Computed values

Compound  Space group  System  Theory  Remark  Surface energy [J/m²]  observed
CdO  Fm-3m  (001) surface, 18.8 Å film  DFT (LDA)  doubtful: it includes the strain energy of another functional's geometry  0.89  CdO (Fm-3m): mean surface energy = 0.5 J/m² (rough surface enthalpy from heat of dissolution of powder, heat of solution calorimetry)
B20 NiSi  P213  (001) surface, 6.8 Å film  MACE-MPA-0 (machine-learned potential)  -  1.25  -
(001)-oriented B27-titanium monoboride surface  -  film 9.1 angstroms in thickness  DFT (PBE)  doubtful: it includes the strain energy of another functional's geometry  3.10  -
Sn2STe  R-3m  (11-20) surface, 6.4 Å film  DFT (PBE)  doubtful: it includes the strain energy of another functional's geometry  0.39  -
(110)-oriented tetragonal RuIrSi₂ surface  P4/mmm  film 19.0 angstroms in thickness  PET-OMAD-S (machine-learned potential)  -  0.95  -
NiAs-type SnCu  P63/mmc  (10-10) surface, 14.6 Å film  PET-OMat-S (machine-learned potential)  -  0.69  -
(001)-oriented B1 sodium fluoride surface  -  film 4.7 angstroms in thickness  DFT (PBE)  -  0.26  -
TiTaSi2  Immm  (100) surface, 3.6 Å film  PW91  doubtful: it includes the strain energy of another functional's geometry  1.99  -